Task: estimate the r2SCAN + a Boltzmann size-effect model result for L10 NiZn ((111) single crystal, in-plane transport perpendicular to [1-10], fully diffuse surface scattering (p = 0)) (remark: not checked against measurements; its bulk resistivity comes from a calculation that missed its lab check).
Answer: electrical resistivity as a 5 nm thin film at 295 K 9.40 uOhm cm, electrical resistivity as a 10 nm thin film at 295 K 6.59 uOhm cm and electrical resistivity as a 20 nm thin film at 295 K 4.94 uOhm cm

Q: What does r2SCAN + a Boltzmann size-effect model give for YNi4Si (space group Cmmm, no. 65) ((001) top surface, in-plane current perpendicular to [110], single crystal, fully diffuse surfaces, setting with a < b) (remark: not checked against measurements; its bulk resistivity comes from a calculation that missed its lab check)?
A: The electrical resistivity as a 5 nm thin film at 295 K is 28.4 uOhm cm, the electrical resistivity as a 10 nm thin film at 295 K is 23.0 uOhm cm and the electrical resistivity as a 20 nm thin film at 295 K is 20.0 uOhm cm.

Task: estimate the r2SCAN + a Boltzmann size-effect model result for NiAs-type PtBi ((10-10) surface orientation, [-12-10] transport direction, no grain boundaries, purely diffuse surface scattering) (remark: not checked against measurements; its bulk resistivity comes from a calculation that missed its lab check).
Answer: electrical resistivity as a 5 nm thin film at 295 K 17.7 uOhm cm, electrical resistivity as a 10 nm thin film at 295 K 14.3 uOhm cm and electrical resistivity as a 20 nm thin film at 295 K 12.3 uOhm cm

Q: What does r2SCAN + SOC + a Boltzmann size-effect model give for Li2AuGa (space group F-43m, no. 216) (single-crystalline, specularity parameter p = 0, average over crystal orientations) (remark: not checked against measurements; its bulk resistivity comes from a calculation that missed its lab check)?
A: The electrical resistivity as a 5 nm thin film at 295 K is 17.5 uOhm cm, the electrical resistivity as a 10 nm thin film at 295 K is 13.3 uOhm cm, the electrical resistivity as a 20 nm thin film at 295 K is 11.1 uOhm cm and the electrical resistivity as a 50 nm thin film at 295 K is 9.75 uOhm cm.

Q: What does r2SCAN + a Boltzmann size-effect model give for Cu3Au-type TiIr3 ((110) surface orientation, [001] transport direction, no grain boundaries, purely diffuse surface scattering) (remark: not checked against measurements; its bulk resistivity comes from a calculation that missed its lab check)?
A: The electrical resistivity as a 5 nm thin film at 295 K is 20.7 uOhm cm, the electrical resistivity as a 10 nm thin film at 295 K is 16.9 uOhm cm and the electrical resistivity as a 20 nm thin film at 295 K is 14.7 uOhm cm.

Task: estimate the r2SCAN + a Boltzmann size-effect model result for L10 PdZn ((100) surface orientation, [010] transport direction, no grain boundaries, purely diffuse surface scattering) (remark: not checked against measurements; its bulk resistivity comes from a calculation that missed its lab check).
Answer: electrical resistivity as a 5 nm thin film at 295 K 26.3 uOhm cm, electrical resistivity as a 10 nm thin film at 295 K 16.0 uOhm cm and electrical resistivity as a 20 nm thin film at 295 K 10.4 uOhm cm

Q: What does r2SCAN + a Boltzmann size-effect model give for L12 VIr3 ((111) surface orientation, [10-1] transport direction, no grain boundaries, purely diffuse surface scattering) (remark: not checked against measurements; its bulk resistivity comes from a calculation that missed its lab check)?
A: The electrical resistivity as a 5 nm thin film at 295 K is 21.8 uOhm cm, the electrical resistivity as a 10 nm thin film at 295 K is 16.4 uOhm cm and the electrical resistivity as a 20 nm thin film at 295 K is 13.5 uOhm cm.

Task: estimate the PBEsol + a Boltzmann size-effect model result for CrB-type ZrAl (space group Cmcm, no. 63) (single-crystalline, specularity parameter p = 0, average over crystal orientations) (remark: not checked against measurements; its bulk resistivity comes from a calculation that missed its lab check).
Answer: electrical resistivity as a 5 nm thin film at 295 K 61.3 uOhm cm, electrical resistivity as a 10 nm thin film at 295 K 51.8 uOhm cm, electrical resistivity as a 20 nm thin film at 295 K 47.2 uOhm cm and electrical resistivity as a 50 nm thin film at 295 K 44.7 uOhm cm

Task: estimate the r2SCAN + a Boltzmann size-effect model result for cuprostibite (Cu2Sb) ((001) surface orientation, [100] transport direction, no grain boundaries, purely diffuse surface scattering) (remark: not checked against measurements; its bulk resistivity comes from a calculation that missed its lab check).
Answer: electrical resistivity as a 5 nm thin film at 295 K 16.5 uOhm cm, electrical resistivity as a 10 nm thin film at 295 K 12.9 uOhm cm and electrical resistivity as a 20 nm thin film at 295 K 10.8 uOhm cm

Task: estimate the r2SCAN + a Boltzmann size-effect model result for Ti2Rh (space group I4/mmm, no. 139) ((111) single crystal, in-plane transport perpendicular to [1-10], fully diffuse surface scattering (p = 0)) (remark: not checked against measurements; its bulk resistivity comes from a calculation that missed its lab check).
Answer: electrical resistivity as a 5 nm thin film at 295 K 35.8 uOhm cm, electrical resistivity as a 10 nm thin film at 295 K 26.2 uOhm cm and electrical resistivity as a 20 nm thin film at 295 K 20.8 uOhm cm

Task: estimate the r2SCAN + SOC + a Boltzmann size-effect model result for B2 RuGa (space group Pm-3m) (averaged over orientations, single crystal with fully diffuse surfaces) (remark: not checked against measurements; its bulk resistivity comes from a calculation that missed its lab check).
Answer: electrical resistivity as a 5 nm thin film at 295 K 16.5 uOhm cm, electrical resistivity as a 10 nm thin film at 295 K 13.5 uOhm cm, electrical resistivity as a 20 nm thin film at 295 K 12.0 uOhm cm and electrical resistivity as a 50 nm thin film at 295 K 11.1 uOhm cm

Task: estimate the r2SCAN + SOC + a Boltzmann size-effect model result for LuNi2Ge2 (space group I4/mmm, no. 139) (single-crystalline, specularity parameter p = 0, average over crystal orientations) (remark: not checked against measurements; its bulk resistivity comes from a calculation that missed its lab check).
Answer: electrical resistivity as a 5 nm thin film at 295 K 37.8 uOhm cm, electrical resistivity as a 10 nm thin film at 295 K 31.8 uOhm cm, electrical resistivity as a 20 nm thin film at 295 K 28.6 uOhm cm and electrical resistivity as a 50 nm thin film at 295 K 26.8 uOhm cm

Q: What does r2SCAN + a Boltzmann size-effect model give for LuRh3B2 (space group P6/mmm) ((10-10) top surface, current along [0001], single crystal with fully diffuse surfaces) (remark: not checked against measurements; its bulk resistivity comes from a calculation that missed its lab check)?
A: The electrical resistivity as a 5 nm thin film at 295 K is 18.9 uOhm cm, the electrical resistivity as a 10 nm thin film at 295 K is 17.4 uOhm cm and the electrical resistivity as a 20 nm thin film at 295 K is 16.6 uOhm cm.

Q: What does r2SCAN + a Boltzmann size-effect model give for orthorhombic WB ((010) surface orientation, [001] transport direction, no grain boundaries, purely diffuse surface scattering) (remark: not checked against measurements; its bulk resistivity comes from a calculation that missed its lab check)?
A: The electrical resistivity as a 5 nm thin film at 295 K is 16.2 uOhm cm, the electrical resistivity as a 10 nm thin film at 295 K is 13.6 uOhm cm and the electrical resistivity as a 20 nm thin film at 295 K is 12.2 uOhm cm.

Task: estimate the r2SCAN + a Boltzmann size-effect model result for LuPd2Si2 (space group I4/mmm, no. 139) ((110) surface orientation, [1-11] transport direction, no grain boundaries, purely diffuse surface scattering) (remark: not checked against measurements; its bulk resistivity comes from a calculation that missed its lab check).
Answer: electrical resistivity as a 5 nm thin film at 295 K 19.9 uOhm cm, electrical resistivity as a 10 nm thin film at 295 K 16.2 uOhm cm and electrical resistivity as a 20 nm thin film at 295 K 14.3 uOhm cm

Task: estimate the r2SCAN + a Boltzmann size-effect model result for YPd (space group Cmcm) ((100) top surface, current in that plane and perpendicular to [001], single crystal with fully diffuse surfaces) (remark: not checked against measurements; its bulk resistivity comes from a calculation that missed its lab check).
Answer: electrical resistivity as a 5 nm thin film at 295 K 40.5 uOhm cm, electrical resistivity as a 10 nm thin film at 295 K 34.1 uOhm cm and electrical resistivity as a 20 nm thin film at 295 K 30.4 uOhm cm

Q: What does PBEsol + a Boltzmann size-effect model give for MoPt2 (space group Immm) ((011) top surface, current along [100], single crystal with fully diffuse surfaces) (remark: not checked against measurements; its bulk resistivity comes from a calculation that missed its lab check; the lattice has imaginary phonons at 295 K in one or more functionals)?
A: The electrical resistivity as a 5 nm thin film at 295 K is 12.5 uOhm cm, the electrical resistivity as a 10 nm thin film at 295 K is 10.4 uOhm cm and the electrical resistivity as a 20 nm thin film at 295 K is 9.34 uOhm cm.

Q: What does r2SCAN + a Boltzmann size-effect model give for δ-AuSn (space group P63/mmc) ((0001) top surface, current in that plane and perpendicular to [11-20], single crystal with fully diffuse surfaces) (remark: not checked against measurements; its bulk resistivity comes from a calculation that missed its lab check)?
A: The electrical resistivity as a 5 nm thin film at 295 K is 24.1 uOhm cm, the electrical resistivity as a 10 nm thin film at 295 K is 17.4 uOhm cm and the electrical resistivity as a 20 nm thin film at 295 K is 14.0 uOhm cm.

Task: estimate the RPBE + a Boltzmann size-effect model result for L12 ZrRh3 (single-crystalline, specularity parameter p = 0, average over crystal orientations) (remark: not checked against measurements; its bulk resistivity comes from a calculation that missed its lab check).
Answer: electrical resistivity as a 5 nm thin film at 295 K 21.4 uOhm cm, electrical resistivity as a 10 nm thin film at 295 K 17.5 uOhm cm, electrical resistivity as a 20 nm thin film at 295 K 15.5 uOhm cm and electrical resistivity as a 50 nm thin film at 295 K 14.3 uOhm cm

Task: estimate the RPBE + a Boltzmann size-effect model result for LiNi2Si (space group Fm-3m, no. 225) (single-crystalline, specularity parameter p = 0, average over crystal orientations) (remark: not checked against measurements; its bulk resistivity comes from a calculation that missed its lab check).
Answer: electrical resistivity as a 5 nm thin film at 295 K 13.8 uOhm cm, electrical resistivity as a 10 nm thin film at 295 K 10.5 uOhm cm, electrical resistivity as a 20 nm thin film at 295 K 8.73 uOhm cm and electrical resistivity as a 50 nm thin film at 295 K 7.58 uOhm cm

Task: estimate the r2SCAN + a Boltzmann size-effect model result for SrNi2Ge (space group P63/mmc) ((0001) top surface, current along [11-20], single crystal with fully diffuse surfaces) (remark: not checked against measurements; its bulk resistivity comes from a calculation that missed its lab check).
Answer: electrical resistivity as a 5 nm thin film at 295 K 10.1 uOhm cm, electrical resistivity as a 10 nm thin film at 295 K 9.01 uOhm cm and electrical resistivity as a 20 nm thin film at 295 K 8.39 uOhm cm

Task: estimate the r2SCAN + a Boltzmann size-effect model result for V2B3 (space group Cmcm, no. 63) ((010) single crystal, in-plane transport perpendicular to [001], fully diffuse surface scattering (p = 0)) (remark: not checked against measurements; its bulk resistivity comes from a calculation that missed its lab check).
Answer: electrical resistivity as a 5 nm thin film at 295 K 20.4 uOhm cm, electrical resistivity as a 10 nm thin film at 295 K 16.7 uOhm cm and electrical resistivity as a 20 nm thin film at 295 K 14.7 uOhm cm

Task: estimate the PBEsol + a Boltzmann size-effect model result for β-LiPb ((110) single crystal, in-plane transport perpendicular to [001], fully diffuse surface scattering (p = 0)) (remark: not checked against measurements; its bulk resistivity comes from a calculation that missed its lab check; the phonons aren't converged; the lattice has imaginary phonons at 295 K in one or more functionals).
Answer: electrical resistivity as a 5 nm thin film at 295 K 28.3 uOhm cm, electrical resistivity as a 10 nm thin film at 295 K 19.9 uOhm cm and electrical resistivity as a 20 nm thin film at 295 K 15.9 uOhm cm

Q: What does PBEsol + a Boltzmann size-effect model give for CrB-type CaSi (single-crystalline, specularity parameter p = 0, average over crystal orientations) (remark: not checked against measurements; its bulk resistivity comes from a calculation that missed its lab check)?
A: The electrical resistivity as a 5 nm thin film at 295 K is 66.4 uOhm cm, the electrical resistivity as a 10 nm thin film at 295 K is 51.6 uOhm cm, the electrical resistivity as a 20 nm thin film at 295 K is 43.7 uOhm cm and the electrical resistivity as a 50 nm thin film at 295 K is 39.1 uOhm cm.